Calculated properties

Ag3Al, thin film exposing the (11-20) face, about 9 Å thick, with Au for the outermost Ag by HSE12s -> DOS within ~0.2 eV of E_F 0.239 states/eV per atom